Computed values

compound & symmetry & system & theory & remark & result \\
\hline
organosilicate glass (SiCOH) with one methyl group to three Si (modelled as Si30C10O55H30) & - & one NH3 molecule & r2SCAN on r2SCAN+rVV10 geometries & not checked against measurements; the glass is a bond-switching model; in some cells what the saddle joins is unconfirmed, or a lower path may be missing, or the top is approximate, as no saddle converged & median permeation activation energy E$_{P}$ (5 cells, maximum along the most favorable pathway through the glass, measured from the free gas) 0.46 eV; energy barrier for diffusion along the easiest path through the glass (highest point minus lowest-energy site, median of 5 supercells) 0.77 eV \\
amorphous Al2O3 with 7.2 OH per nm² & - & reaction O-H* + Ru(EtCp)2 → O-Ru(EtCp)* + EtCpH (Ru(EtCp)2 = bis(ethylcyclopentadienyl)ruthenium) at a full inhibitor layer of ethanol (bound by EtOH + OH* → C2H5O* + H2O; 5.4 per nm²), 1.11 nm² cell & optB88-vdW//r2SCAN+rVV10 & not checked against measurements; one patch of a glass that a learned potential made; the slab has a lower form & reaction energy from the separated reactants to the separated products 2.47 eV \\
gaseous HfF3Cl & - & name: chlorotrifluorohafnium & ωB97X-D3(BJ) & - & stockholder (Hirshfeld) charge on Hf 0.96 e; Hirshfeld charge on each F atom -0.26 e; stockholder (Hirshfeld) charge on Cl -0.19 e \\
an adlayer of NH3 on Rh(111) & - & 1.01 nm² cell & RPBE//rev-vdW-DF2 & - & average chemisorption or physisorption energy per adsorbate at 7.0 per nm², negative if bound 0.00 eV \\
β-Ga2O3 & C2/m & Al on Ga's site next to interstitial O, charge -2, on the Ga site with 6 O at 1.94 to 2.08 Å & r²SCAN & such values missed their lab check & initial-state shift in O 1s core-electron binding energy (ΔCEBE) from its perfect-crystal value, for a single atom 3.1 Å from the defect center -0.83 eV; initial-state shift in O 1s core-electron binding energy (ΔCEBE) from its perfect-crystal value, for a single atom 3.2 Å from the defect center -1.05 eV; initial-state shift in O 1s core-electron binding energy (ΔCEBE) from its perfect-crystal value, for a single atom 3.4 Å from the defect center -1.37 eV; initial-state shift in O 1s core-electron binding energy (ΔCEBE) from its perfect-crystal value, for a single atom 3.8 Å from the defect center -0.90 eV; initial-state shift in O 1s core-electron binding energy (ΔCEBE) from its perfect-crystal value, for a single atom 3.9 Å from the defect center -0.54 eV; initial-state shift in O 1s core-electron binding energy (ΔCEBE) from its perfect-crystal value, for a single atom 4.1 Å from the defect center -1.14 eV \\
second transition state in the aqueous cleavage of the Sn-O bond of Sn(CH3)(OH)2-OSn(OH)2CH3 (a cluster model of a tin-oxo resist) by HF2⁻ & - & 3 further explicit waters, etchant at 1 mol/L, a path on which the metal first binds the new group; at this point: Sn-F forms & ωB97M-V/SMD//B3LYP-D4 & - & bond order (Wiberg) of the Sn–O linkage to the departing fragment 0.67; intrinsic atomic orbital (IAO) charge on the Sn center 1.84 e; charge of the departing O atom in the intrinsic atomic orbital basis -1.04 e; forming-bond Sn–F Wiberg index 0.06 \\
Ta (tantalum) & Im$\bar{3}$m & V substituting for Ta at the (112) coherent twin boundary, after a lateral shift from the ideal structure & r²SCAN & not checked against measurements & segregation energy at the site closest to the fault plane (negative = bound) 0.023 eV; ΔE$_{seg}$ (most favorable site near the fault, negative = segregation favored) -0.040 eV \\
amorphous InGaZnO$_{4}$ capped with amorphous Al$_{2}$O$_{3}$ & - & Ga atom (bonded to 3 O at 1.83 to 1.98 Å and 1 N at 1.89 Å; bonded to the added N; 3.9 Å into the amorphous InGaZnO4 from the interface) at an O vacancy with added N (charge -1; 2.5 Å into the amorphous InGaZnO4 from the interface) in a stack & HSE06 & one small model of the interface; includes a wider rearrangement of the stack & Ga IAO charge (ground state) 0.94 e \\
Zr(NEtMe)4 adsorbed on TiN(111), with a full layer of O in the places of the next N, and H on one O in three & - & coverage 0.62 per nm², reacted: ZrC12H35N4 (with H3 from the surface, on O) & r2SCAN+rVV10 & not checked against measurements; an idealized termination; other products may be lower & adsorption energy with surface reaction, referenced to the gas-phase molecule (exothermic negative) -3.36 eV \\
InAl$_{7}$N$_{8}$ & Cm & $\mathrm{B_{N}}$, ordered-alloy cell, site 2a, Al coordination number 4, mean interatomic distance to these Al atoms 1.94 Å & r²SCAN & the spin is unsure & B site-projected magnetic moment inside the PAW augmentation sphere, defect charge 0 0.59 μB; B site-projected magnetic moment inside the PAW augmentation sphere, defect charge -1 0.29 μB \\
gas-phase reaction ZnH(OH) → Zn(OH) + H & - & - & ωB97M-V//PBE0-D3(BJ) & - & bond-breaking enthalpy at 298 K 344.1 kJ mol⁻¹; G(products) − G(reactants) at 298 K and 1 bar 310 kJ mol⁻¹; G(products) − G(reactants) at 500 K and 1 bar 286 kJ mol⁻¹; G(products) − G(reactants) at 700 K and 1 bar 262 kJ mol⁻¹ \\
gaseous Nb(NEt2)3⁻ & - & quartet, anion of: tris(diethylamido)niobium & ωB97X-D3(BJ) & - & stockholder (Hirshfeld) charge on Nb 0.41 e; Hirshfeld charge on each diethylamido ligand -0.47 e; net Hirshfeld spin population at the Nb site 2.41; Hirshfeld spin population on each diethylamido ligand 0.20 \\
La$_{3}$Ni$_{3}$Zn & Cmcm & relaxed using the r2SCAN functional, a the shortest axis and c the longest & LAK + Boltzmann transport with a constant mean free path & the same calculation in r2SCAN missed its lab check & 295 K Hall concentration (unsigned, from the mean Hall coefficient) 1.85 ×10²² cm⁻³; Hall-effect mobility at 295 K per nm of carrier mean free path 1.63 cm²/Vs \\
RP-phase Sr$_{2}$TiO$_{4}$ co-doped with 2 La at the Sr site and 2 Al at the Ti site per 4 f.u. & - & lowest arrangement found, stress-free, space group Pmma, the ideal Ruddlesden-Popper cell's axes a ≤ b & PBEsol & the same calculation in PBEsol on the r2SCAN+rVV10 structure missed its lab check & high-frequency dielectric constant along a 4.58; ε$_{∞}$ (E ∥ b) 4.58; ε$_{∞}$ (E ∥ c) 4.58 \\
vacancy-compensated Bi-doped Pca2₁ HfO$_{2}$, Bi on 6.25% of cation sites and vacancies on 1.56% of O sites & - & unstressed, disorder represented by a single Hf$_{30}$Bi$_{2}$O$_{63}$ quasirandom cell & r²SCAN & not checked against measurements & cell parameter a 5.282 Å; b-axis lattice parameter 5.047 Å; cell length c 5.093 Å \\
amorphous In-Ga-Zn oxide (In:Ga:Zn = 1:3:2) & - & In atom (bonded to 6 O; 2.37 Å from the defect) at an O vacancy holding one H (charge +1; as H on metal; the missing O was bonded to 1 In and 3 Ga; nearest metals Ga at 1.6 Å, Ga at 2.3 Å, In at 2.4 Å, Ga at 2.5 Å and Ga at 3.1 Å) & r²SCAN & such values missed their lab check, which had only other elements; a learned potential made the glass; the sign means little, as η is near 1 & indium-115 quadrupolar coupling C_Q -155 MHz; η (EFG) 0.96 \\